Calculated properties

hexagonal ScNi3B2 (P6/mmm) by HISS → computed band gap Eg 0.00 eV